First-principles data

rock-salt vanadium carbide, shear strain of +3.38% between the [110] and [001] directions
functional: GFN1-xTB (tight binding)
wavenumber of the lowest-lying optical phonon at the Brillouin zone centre (negative if imaginary): 421.8 1/cm

tetragonal AuMgSrSi2 (I-4m2)
functional: PBEsol
wavenumber of the lowest-lying optical phonon at the Brillouin zone centre (negative if imaginary): 86.82 1/cm
phonon-induced electrical resistivity parallel to the basal plane at room temperature: 12.35 μΩ-cm
300 K lattice-scattering resistivity along c: 14.00 μΩ-cm
EPC constant λ: 0.238
electron mean free path at room temperature: 16.26 nm

tetragonal AgAuCaGe2 (I-4m2)
functional: PET-OMat-S (machine-learned potential)
wavenumber of the lowest-lying optical phonon at the Brillouin zone centre (negative if imaginary): 52.70 1/cm

white tin (tin)
functional: GFN1-xTB (tight binding)
wavenumber of the lowest-lying optical phonon at the Brillouin zone centre (negative if imaginary): -57.58 1/cm

orthorhombic chromium tetraboride (CrB4) (Immm), ε_[100] = -1.6%, uniaxial
functional: MACE-MPA-0 (machine-learned potential)
wavenumber of the lowest-lying optical phonon at the Brillouin zone centre (negative if imaginary): 374.1 1/cm

monoclinic Ca4PBiBr2 (P2/m)
functional: r2SCAN
wavenumber of the lowest-lying optical phonon at the Brillouin zone centre (negative if imaginary): 16.59 1/cm

zinc-blende InP (F-43m), +2% biaxial strain in the (110) plane, other dimensions held
functional: LDA+SOC
wavenumber of the lowest-lying optical phonon at the Brillouin zone centre (negative if imaginary): 285.3 1/cm

cubic Ru4ZrMg (F-43m), (001) in-plane biaxial strain of +3%, no out-of-plane cell relaxation
functional: r2SCAN
wavenumber of the lowest-lying optical phonon at the Brillouin zone centre (negative if imaginary): -61.69 1/cm

trigonal Cd6S2SeTe3 (P3m1)
functional: PBEsol
wavenumber of the lowest-lying optical phonon at the Brillouin zone centre (negative if imaginary): 18.70 1/cm
lattice thermal conductivity at room temperature, averaged over x, y and z: 3.155 W/(m·K)
κ_lat ⊥ c at room temperature: 3.378 W/(m·K)
κl,avg (300 K, no isotope scattering): 3.192 W/(m·K)

tetragonal Ir2HfSi2 (I4/mmm), constrained to the HfNi2Si2 lattice
functional: HSE06
wavenumber of the lowest-lying optical phonon at the Brillouin zone centre (negative if imaginary): 122.1 1/cm

tetragonal ordered MgS0.6Se0.4 (I-4m2)
functional: LDA
wavenumber of the lowest-lying optical phonon at the Brillouin zone centre (negative if imaginary): 57.69 1/cm

orthorhombic Cd3SSe2 (Cmc2_1)
functional: r2SCAN
wavenumber of the lowest-lying optical phonon at the Brillouin zone centre (negative if imaginary): 36.25 1/cm
lattice thermal conductivity at room temperature, averaged over x, y and z: 7.280 W/(m·K)
κl,avg (300 K, no isotope scattering): 7.463 W/(m·K)

Mg2Sc2Ag3Zn (P-4m2)
functional: PET-OMat-S (machine-learned potential)
wavenumber of the lowest-lying optical phonon at the Brillouin zone centre (negative if imaginary): 47.25 1/cm

rhombohedral ordered Cd0.8Zn0.2Se0.4Te0.6 (R3m), constrained to the Hg4ZnSe2Te3 lattice
functional: PBEsol
wavenumber of the lowest-lying optical phonon at the Brillouin zone centre (negative if imaginary): 22.18 1/cm

Ge7STe6 (R-3m)
functional: MACE-MPA-0 (machine-learned potential)
wavenumber of the lowest-lying optical phonon at the Brillouin zone centre (negative if imaginary): -93.74 1/cm

rhombohedral Mn2SrBa2O8 (R-3m), under biaxial strain of -0.75% in the (0001) plane
functional: r2SCAN
wavenumber of the lowest-lying optical phonon at the Brillouin zone centre (negative if imaginary): -55.57 1/cm

cubic perovskite KTO, ε_[111] = +2%, uniaxial
functional: PBEsol
wavenumber of the lowest-lying optical phonon at the Brillouin zone centre (negative if imaginary): -48.36 1/cm

tetragonal Ga2Ir2Gd (I4/mmm), ε_[001] = -1%, uniaxial
functional: PET-OMat-S (machine-learned potential)
wavenumber of the lowest-lying optical phonon at the Brillouin zone centre (negative if imaginary): 69.65 1/cm

rhombohedral ZnCo4V3 (R-3m), constrained to the Ti3Co4Zn lattice
functional: PBEsol
wavenumber of the lowest-lying optical phonon at the Brillouin zone centre (negative if imaginary): 122.2 1/cm

tetragonal Sn2MnCr3 (P4mm)
functional: PBEsol
wavenumber of the lowest-lying optical phonon at the Brillouin zone centre (negative if imaginary): 99.41 1/cm

trigonal TiScMg (P3m1), constrained to the MgScZr lattice
functional: r2SCAN
wavenumber of the lowest-lying optical phonon at the Brillouin zone centre (negative if imaginary): 90.22 1/cm

hexagonal dinickel silicide (Ni2Si) (P-62m)
functional: PET-OMat-S (machine-learned potential)
wavenumber of the lowest-lying optical phonon at the Brillouin zone centre (negative if imaginary): 151.3 1/cm

hexagonal Au2Sc3Mg3 (P-62m)
functional: PBEsol
wavenumber of the lowest-lying optical phonon at the Brillouin zone centre (negative if imaginary): 69.09 1/cm

monoclinic ordered Al0.4In0.2Ga0.4As (Cm), under biaxial strain of +1.2% in the (010) plane
functional: PBEsol
wavenumber of the lowest-lying optical phonon at the Brillouin zone centre (negative if imaginary): 52.45 1/cm

Cs2PdH2 (I4/mmm)
functional: PET-OMat-S (machine-learned potential)
wavenumber of the lowest-lying optical phonon at the Brillouin zone centre (negative if imaginary): 25.85 1/cm

triclinic LaO2 (P-1)
functional: r2SCAN
wavenumber of the lowest-lying optical phonon at the Brillouin zone centre (negative if imaginary): 64.44 1/cm

monoclinic barium metaniobate (BaNb2O6) (C2/m), uniaxial [001] strain of -2.4%, laterally clamped
functional: PBEsol
wavenumber of the lowest-lying optical phonon at the Brillouin zone centre (negative if imaginary): 80.22 1/cm

CaCu2Zn2 (I4/mmm)
functional: HSE12
wavenumber of the lowest-lying optical phonon at the Brillouin zone centre (negative if imaginary): 91.03 1/cm

cubic SnCoTa (F-43m), constrained to the VCoSn lattice
functional: LDA
wavenumber of the lowest-lying optical phonon at the Brillouin zone centre (negative if imaginary): 219.9 1/cm

tetragonal ZnFr2F5 (P4/mmm), ε_[110] = +1%, uniaxial
functional: PBEsol
wavenumber of the lowest-lying optical phonon at the Brillouin zone centre (negative if imaginary): 40.26 1/cm

monoclinic NbTlO4 (P2/c)
functional: r2SCAN
wavenumber of the lowest-lying optical phonon at the Brillouin zone centre (negative if imaginary): 84.13 1/cm
mean clamped-ion dielectric constant: 5.851
n_avg (long-wavelength limit, mean over directions): 2.419

rhombohedral AlPd2Fe2 (R-3m), constrained to the Fe2Co2Al lattice
functional: r2SCAN
wavenumber of the lowest-lying optical phonon at the Brillouin zone centre (negative if imaginary): 201.8 1/cm